Calculated properties

r2SCAN+rVV10 gives Y₄ZrN₅ (space group I4/m) a net spin moment of 0.00 μ_B/atom. DFT-r2SCAN predicts that the (001) surface of Hf3Cu4Ga4 (space group Immm) has a surface energy γ of 2.02 J/m². r2SCAN+rVV10 predicts that a (100) slab of BaGeS₃ (space group P2₁/c) has a semilocal electron affinity χ = E_vac − EC of 2.92 eV and a semi-local DFT ionization potential (IP) of 5.65 eV. DFT-r2SCAN predicts that Sr₃Ga₄O₉ (space group P1̄) has an E_f of -2.55 eV per atom. DFT-r2SCAN predicts that the (31-1) surface of Ti5Al2 (space group C2/m) has an E_vac − EF of 4.33 eV. r2SCAN+rVV10 predicts that GeMo₄S₈ (space group F4̄3m) has a V/N of 17.8 Å³ per atom. DFT-r2SCAN predicts that a (301) slab of Li₂Ag₆Al (space group P4₂/mnm) has an E_vac − EF of 4.16 eV. DFT-r2SCAN predicts that Sc₄S₃ (space group Cmmm) has a crystal elongation from the Wulff construction of 1.08, a flatness of the Wulff construction of 1.01, a Wulff area fraction of the main facet family of 68 %, a surface energy weighted by Wulff facet area fractions of 0.74 J/m², a nanoparticle formation energy (size 5 nm) of -1.678 eV per atom and a Wulff crystal sphericity of 0.81. DFT-HSE06 predicts that Sr₇Ti₁₂SnO₃₂ (space group Cm) has a net spin moment of 0.00 μ_B/atom. DFT-r2SCAN predicts that the (112) surface of Rh6AuIn5 (space group Cmmm) has a surface energy γ of 1.61 J/m². DFT-r2SCAN predicts that Sc₅In₂O₂ (space group Imma) has a V/N of 19.1 Å³ per atom. DFT-r2SCAN gives Mo₂O₄(P₂O₇) (space group Pnma) a net spin moment of 0.00 μ_B/atom. optB86b-vdW gives PtTe2 (space group P-3m1) a surface energy weighted by Wulff facet area fractions of 0.54 J/m², a Wulff area fraction of the main facet family of 36 %, a flatness of the Wulff construction of 2.299, a crystal elongation from the Wulff construction of 1, a Wulff crystal sphericity of 0.82 and a nanoparticle formation energy (size 5 nm) of -0.252 eV per atom. DFT-r2SCAN predicts that CdGeAsP (space group I212121) has a density of 5.07 g/cm³, a formation energy with respect to competing phases of 5 meV/atom and an energy of cohesion of 2.95 eV per atom. DFT-r2SCAN predicts that CuZn₃InS₅ (space group P1) has a density of 4.40 g/cm³, a formation energy with respect to competing phases of 10 meV/atom and an energy of cohesion of 3.37 eV per atom. r2SCAN+U predicts that Ac₃CoO₆ (space group P2₁/c) has an E_f of -2.93 eV per atom. the study of a defect (r2SCAN+rVV10, against HSE06's band edges) gives a cobalt interstitial defect (Coᵢ) in MgCd₂Te₃ (space group Cc) an E_f(defect) at EF = (EV + EC)/2 for the most favorable chemical potentials of 1.92 eV and an energy to form the interstitial from its elemental reservoir at a mid-gap Fermi level of 1.92 eV. Measurements on CoAl2O4 (Fd-3m) find a Young's modulus of 285 GPa (ceramic, 298 K, extrapolated to zero porosity). r2SCAN+rVV10 predicts that CoAl2O4 (space group Fd-3m) has a shear modulus G of 98 GPa and a Young modulus of 255 GPa. DFT-HSE06 gives CrGeO₄ (space group I4₁md) a net spin moment of 0.33 μ_B/atom. the study of doping limits (r2SCAN, against HSE06's band edges) predicts that NaSnP (space group P6₃mc) has an n-type doping limit (E_CBM − EF) of -0.42 eV and an EF − EV at the p-type doping limit of -0.55 eV. DFT-r2SCAN predicts that BaBPO₅ (space group P3₂21) has an E_f of -2.91 eV per atom. DFT-HSE06 gives BaSrLuBiO₆ (space group P2₁) a calculated lowest direct bandgap of 3.67 eV and a calculated E_gap with SO coupling of 3.44 eV. DFT-r2SCAN predicts that the (001) surface of CsTl3Se2 (space group C2/m) has a surface energy γ of 0.12 J/m². DFT-r2SCAN gives SrIrGa₃ (space group I4mm) a shear modulus G of 30 GPa and a Young modulus of 81 GPa. Measurements on Fe3B (I-4) find a density of 7.3 g/cm³ (tetragonal, theoretical density). DFT-r2SCAN predicts that tetragonal Fe₃B (space group I4̄) has a density of 7.50 g/cm³, a formation energy with respect to competing phases of 38 meV/atom, an energy of cohesion of 5.19 eV per atom and a Fermi-level density of states of 0.50 per eV per atom. r2SCAN+rVV10 predicts that SrPtIn₂ (space group Cmcm) has a shear modulus G of 31 GPa and a Young modulus of 81 GPa. Measurements on Cu2O (Pn-3m) find an electronic permittivity of 6.46. DFT-r2SCAN gives Cu₂O (space group Pn3̄m) a r2SCAN high-frequency relative permittivity of 8.23. DFT-r2SCAN predicts that Hf₂₇BC₂₆ (space group Fm3̄m) (no spin) has a density of 12.61 g/cm³, an energy of cohesion of 8.02 eV per atom and a Fermi-level density of states of 0.132 per eV per atom. DFT-r2SCAN gives the (201) surface of Ru2IrB2 (space group P4/mbm) a surface energy γ of 2.12 J/m². r2SCAN+U gives Ba₃Ti₄O₉ (space group C2) a density of 5.73 g/cm³ and a formation energy with respect to competing phases of 57 meV/atom. r2SCAN+rVV10 gives Ca₄DyO(BO₃)₃ (space group Cm) (remark: 4f moments left out) a net spin moment of 0.00 μ_B/atom. r2SCAN+rVV10 predicts that BiSnSe₂Br (space group Pnma) has a net spin moment of 0.00 μ_B/atom.